DFT results

Calculations on the (131) face of La6As5Te (space group C2/m, monoclinic) with DFT-PBEsol yield a work function Φ of 3.4 eV.
Calculations on the (30-31) face of CaNi3Al2 (space group P6/mmm, hexagonal) (no spin) with DFT (r2SCAN) yield a work function Φ of 3.8 eV.
Calculations on the (130) surface of Zr3ZnN (space group Cmcm) with DFT (r2SCAN) yield a work function Φ of 3.7 eV.
Calculations on the (31-2) face of SrPd3P2 (space group C2/m, monoclinic) with RPBE yield a work function Φ of 3.6 eV.